First-principles data

- PaRb3Se4 (space group #65): r2SCAN+rVV10 formation energy from the elements -1.55 eV atom⁻¹
- Cs2Er2NpSe6 (space group C2/m): r2SCAN+rVV10 formation energy from the elements -1.93 eV atom⁻¹
- MnTi3 (space group #63): r2SCAN meta-GGA formation energy from the elements -0.04 eV atom⁻¹
- Al2Mo2Hf (space group #127): r2SCAN meta-GGA formation energy from the elements -0.29 eV atom⁻¹
- C12H12Br2CdN2O2 (space group #2): r2SCAN+rVV10 formation energy from the elements -0.23 eV atom⁻¹
- Ir7W (space group #225): r2SCAN meta-GGA formation energy from the elements -0.15 eV atom⁻¹
- cadmium sulphide (space group #160): r2SCAN+rVV10 formation energy from the elements -0.78 eV atom⁻¹ [expt.: CdS (hexagonal, P63mc): formation enthalpy -149.4 kJ/mol (298 K)]
- La3Mn2Ga9 (space group Immm): r2SCAN meta-GGA formation energy from the elements -0.56 eV atom⁻¹
- RuAgAs (space group P4/nmm): r2SCAN meta-GGA formation energy from the elements -0.14 eV atom⁻¹
- Al2GaLa8 (space group #12): r2SCAN meta-GGA formation energy from the elements -0.29 eV atom⁻¹
- C9H3FMn2O6 (space group #15): r2SCAN+rVV10 formation energy from the elements -0.91 eV atom⁻¹
- half-Heusler NiTmSb: r2SCAN meta-GGA formation energy from the elements -1.02 eV atom⁻¹
- Zn4Pt3Mg2 (space group #12): r2SCAN meta-GGA formation energy from the elements -0.57 eV atom⁻¹
- PtRuYSi2 (space group #119): r2SCAN meta-GGA formation energy from the elements -1.09 eV atom⁻¹
- Mo3PtN (space group Pm-3m): r2SCAN meta-GGA formation energy from the elements -0.29 eV atom⁻¹
- Y2Cu3Zn4Al (space group P-4m2): r2SCAN meta-GGA formation energy from the elements -0.32 eV atom⁻¹
- Zn3Pt2La (space group #12): r2SCAN meta-GGA formation energy from the elements -0.75 eV atom⁻¹
- Pt6Sc2B (space group #166): r2SCAN meta-GGA formation energy from the elements -1.02 eV atom⁻¹
- Sn3Zr (space group #63): r2SCAN meta-GGA formation energy from the elements -0.23 eV atom⁻¹
- AgBi3O6 (space group P2/m): r2SCAN meta-GGA formation energy from the elements -0.97 eV atom⁻¹
- Mg3NbPd4 (space group P4/mmm): r2SCAN meta-GGA formation energy from the elements -0.59 eV atom⁻¹
- Tl2ZnPdF6 (space group P4/mmm): r2SCAN meta-GGA formation energy from the elements -2.00 eV atom⁻¹
- Ga2VTi3 (space group #65): r2SCAN meta-GGA formation energy from the elements -0.41 eV atom⁻¹
- SnTlCsSe3 (space group #12): r2SCAN+rVV10 formation energy from the elements -0.79 eV atom⁻¹